With r2SCAN+rVV10, we obtain for BaAgTeF (P4/nmm) a distance to the next valence band of 0.00 eV.

Calculations on Cs$_3$Mg$_2$SnCl$_9$ (P$\bar{3}$m1) with r2SCAN+rVV10 yield a distance to the next valence band of 1.24 eV.

With r2SCAN+rVV10, we obtain for C$_{11}$H$_{14}$N$_2$O$_3$ (P1) a distance to the next valence band of 0.12 eV.

Calculations on Ca2AgTaO6 (P21/m) with r²SCAN yield a distance to the next valence band of 0.00 eV.